{"formula": "hexagonal GaN", "case": "F_{N}-V_{Ga} associate, charge +2, spin 3/2, about Cs symmetry, nucleus: Ga with 4 N at 1.93 to 1.94 Å, 1.93 Å from the atom with the most spin, mean of 2 alike, the lower in isotropic coupling's size of 2 such", "xc": "PBEsol on HSE06 geometries", "remark": "a state with opposed spins is lower; the ground state is unsure", "quadrupole coupling eQVzz/h of ⁶⁹Ga [MHz]": 10.3, "net spin on the atom (in its Voronoi cell) [electrons]": -0.001}